{"compound": "Zr2TiS6", "system": "two-dimensional crystal", "method": "DFT (PBEsol)", "E_vac − E_VBM [eV]": 6.2}